LAK on r2SCAN geometries run on amorphous InGaZnO4 with a low mass density of 5.24 g cm⁻³, Zn atom (bonded to 4 O; 3.33 Å from the defect) at interstitial H (charge -1; as H on metal; nearest metals In at 1.8 Å, In at 2.9 Å, Zn at 3.3 Å, In at 3.4 Å and Zn at 3.5 Å) (remark: such values missed their lab check; a learned potential made the glass; usually not the lowest form at this charge) finished: quadrupole coupling C_Q of ⁶⁷Zn = 20.5 MHz